{"compound": "Nd3AlSe6", "space_group": "No. 36", "system": "(110) face, atoms: as cut", "method": "r2SCAN+rVV10", "remark": "4f levels left out", "semi-local DFT ionization potential (IP) [eV]": 4.80, "electron affinity (semilocal DFT) [eV]": 2.80}
{"compound": "ordered MgTe0.25Se0.75", "space_group": "No. 215", "system": "(110) face", "method": "r2SCAN meta-GGA", "remark": "from the mean of two faces 0.3 eV apart", "semi-local DFT ionization potential (IP) [eV]": 6.36, "electron affinity (semilocal DFT) [eV]": 3.64}
{"compound": "MgBe2Te3", "space_group": "No. 9", "system": "(101) face, atoms: as cut", "method": "r2SCAN+rVV10", "semi-local DFT ionization potential (IP) [eV]": 5.09, "electron affinity (semilocal DFT) [eV]": 2.73}
{"compound": "CsDyHgTe3", "space_group": "No. 63", "system": "(100) face, atoms: as cut, against: water", "method": "r2SCAN+rVV10", "remark": "a learned potential puts a cut that couldn't be used 0.06 J/m² lower; 4f levels left out", "semi-local DFT ionization potential (IP) [eV]": 4.31, "electron affinity (semilocal DFT) [eV]": 3.03, "E_CBM − E(H⁺/H₂) at pH 7 (semilocal functional, vacuum energy scale) [eV]": 1.00, "energy of the water oxidation level at pH 7 relative to the valence band maximum with a nonhybrid functional [eV]": -0.94, "limiting driving force for water splitting at pH 7 (semilocal DFT) [eV]": -0.94}